Computed values

At the optB86b-vdW on r2SCAN geometries level, Ta_Al in titanium trialuminide (TiAl₃) (space group No. 139) (the lowest of the inequivalent sites) (remark: not checked against measurements) shows a Ta impurity formation energy, referenced to bulk Ta and bulk Al of 0.71 eV.
According to PBEsol on r2SCAN geometries, Cu on N's site in Ta5N6 (space group P63/mcm) (remark: not checked against measurements) has a defect formation energy of dissolved Cu, chemical potentials set by bulk Cu and N₂ of 3.74 eV.
According to DD-PBE0 on r2SCAN geometries, an Al atom dissolved interstitially in amorphous SrTiO₃ (charge +3, Fermi level at mid-gap, mean over cells' lowest sites) (remark: not checked against measurements; a learned potential made the glass) has a solution energy relative to a free Al atom of -8.05 eV.
At the PBEsol on rescaled r2SCAN geometries level, He bound to the N vacancy in titanium nitride (TiN) (space group No. 225) (He next to 3 Ti and 3 N, including the vacancy's formation, He taken from He gas, removed N referred to the pure element) (remark: not checked against measurements) shows a solution energy E_sol excluding zero-point energy of 6.11 eV and a solution energy including r2SCAN zero-point energy of 6.20 eV.
At the RPBE on rescaled r2SCAN geometries level, F trapped at a vacancy of Au in AuAl2 (space group Fm-3m) (F next to 2 Al, including the vacancy's formation, F taken from HF with release of H2, removed Au referred to the pure element) (remark: not checked against measurements) shows a solution energy E_sol excluding zero-point energy of 2.19 eV and a solution energy including r2SCAN zero-point energy of 2.14 eV.
At the r²SCAN level, an Bi atom dissolved interstitially in amorphous Al₂O₃ (charge +3, Fermi level at mid-gap, mean over cells' lowest sites) (remark: not checked against measurements; a learned potential made the glass; the glass settled further in some cells) shows an insertion energy relative to bulk Bi of 3.66 eV and a solution energy relative to a free Bi atom of 1.38 eV.
According to DD-PBE0 on r2SCAN geometries, an Ru atom dissolved interstitially in amorphous La₂Si₂O₇ (charge +1, Fermi level at mid-gap, mean over cells' lowest sites) (remark: not checked against measurements; a learned potential made the glass) has a solution energy relative to a free Ru atom of -2.75 eV.
At the rev-vdW-DF2 on r2SCAN+rVV10 geometries level, one He atom in amorphous Al₃O₃N network (at one cell's lowest site, centred 2.54 Å from the nearest atom of the undisturbed glass, closest contact He to O 2.57 Å) (remark: not checked against measurements; a learned potential made the glass) shows a solution energy (relative to the free gas, negative if bound) of 0.14 eV.
At the r²SCAN level, Al_B in zirconium diboride (ZrB₂) (space group No. 191) (remark: not checked against measurements; may not be converged with the cell's size) shows an Al impurity formation energy, referenced to bulk Al and bulk B of 3.36 eV.
At the RPBE on r2SCAN geometries level, Mg_Si in cobalt disilicide (CoSi₂) (space group No. 225) (remark: not checked against measurements) shows a Mg impurity formation energy, referenced to bulk Mg and bulk Si of 1.36 eV.
At the optB86b-vdW on r2SCAN geometries level, Ag on Si's site in TiSi2 (space group Fddd) (rich limits set by the pure elements or spontaneous vacancies, ignoring other compounds) (remark: not checked against measurements) shows an E_sol(Ag), Ti-rich, μ_Ag = E_bulk(Ag) of 1.41 eV and an E_sol(Ag), Si-rich, μ_Ag = E_bulk(Ag) of 2.23 eV.
At the DD-PBE0 on r2SCAN geometries level, one excess Sn atom in methyl-terminated silicate glass (SiCOH) having 2 methyl groups per 3 Si atoms (charge 0, mean over cells' lowest sites) (remark: not checked against measurements; the glass is a bond-switching model) shows a solution energy relative to a free Sn atom of -0.71 eV.
At the r2SCAN+rVV10 level, one Ar atom in Si₃₂C₁₆O₄₈H₃₂ model of organosilicate glass (SiCOH) in which one bridge in four is CH₂ (at one cell's lowest site, centred 2.85 Å from the nearest atom of the undisturbed glass, closest contact Ar to H 2.88 Å) (remark: not checked against measurements; the glass is a bond-switching model) shows a solution energy (relative to the free gas, negative if bound) of -0.21 eV and a change in zero-point energy on dissolution of 0.01 eV.
According to optB86b-vdW on r2SCAN geometries, Ru on W's site in WN (space group Pm-3m) (rich limits set by the pure elements or spontaneous vacancies, ignoring other compounds) (remark: not checked against measurements) has an E_sol(Ru), W-rich, μ_Ru = E_bulk(Ru) of 1.44 eV and an E_sol(Ru), N-rich, μ_Ru = E_bulk(Ru) of 0.36 eV.
According to HSE06 on r2SCAN geometries, an extra Al atom in amorphous La2Si2O7 (charge +2, Fermi level at mid-gap, mean over cells' lowest sites) (remark: not checked against measurements; a learned potential made the glass; charge or spin leaves the guest in some cells) has a solution energy relative to a free Al atom of -4.96 eV.
According to HSE06 on r2SCAN geometries, an extra La atom in fluorosilicate glass (SiOF) with 7% F (charge +3, Fermi level at mid-gap, mean over cells' lowest sites) (remark: not checked against measurements; the glass is a bond-switching model) has a solution energy relative to a free La atom of -4.24 eV.